Simulation summary

BaCdAsF [P4/nmm, no. 129], +1.5% uniaxial strain along [001], other dimensions held by DFT-HSE06 -> electron effective mass 0.25 m₀
PdPt6 [R-3m, no. 166] by DFT-r2SCAN -> ΔHf 0.07 eV atom⁻¹